DFT results

crystal	case	functional	mean Born charge of indium [e]	mean Born charge of hafnium [e]	mean Born charge of zirconium [e]	mean Born charge of tantalum [e]	mean Born charge of oxygen [e]
(In, Ta)-codoped t-Hf0.5Zr0.5O2 (P42/nmc) with dopants on 6.25% and 6.25% of cation sites, respectively	0 GPa, Hf14Zr14In2Ta2O64 quasirandom supercell, single configuration	r2SCAN+rVV10	3.61	5.31	5.39	6.27	-2.65